Simulation summary

In2Ga3As5 (Imm2) was studied in SG4, where its ΔEf equals -0.21 eV per atom.

NaLuRhSb (P4222, No. 93) was studied in mBEEF (remark: doubtful: it includes the strain energy of another functional's geometry), where its ΔEf equals -0.46 eV per atom.

WMo3TiC5 (Amm2, No. 38) was studied in MS-PBEl (remark: doubtful: it includes the strain energy of another functional's geometry), where its ΔEf equals -0.08 eV per atom.

ZrFePt4 (F-43m, No. 216) was studied in GAM, where its ΔEf equals -0.27 eV per atom.

Within DFT-PBEsol, Ti3NbN2 (Imma) is found to have a ΔEf of -1.38 eV per atom.

Sn5S2SeTe2 (I4mm, No. 107) was studied in DFT-r2SCAN, where its ΔEf equals -0.30 eV per atom.

Within DFT (LDA), Ba2CuO2Cl2 (I4/mmm, No. 139) is found to have a ΔEf of -2.50 eV per atom.

Sb4TeSe3Br4 (P3m1) was studied in LDA+SOC (remark: doubtful: it includes the strain energy of another functional's geometry), where its ΔEf equals -0.51 eV per atom.

Within DFT-HSE06, Na2IrBr5 (P4/mmm, No. 123) (remark: doubtful: it includes the strain energy of another functional's geometry) is found to have a ΔEf of -0.93 eV per atom.

Ta3WTi2C6 (P-3m1) was studied in optB86b-vdW (remark: doubtful: it includes the strain energy of another functional's geometry), where its ΔEf equals -0.67 eV per atom.

Ti6AlInN2 (P4/mmm, No. 123) was studied in DFT-PBEsol, where its ΔEf equals -1.03 eV per atom.

Within PBEsol+D3, NaCaP (F-43m, No. 216) is found to have a ΔEf of -0.90 eV per atom.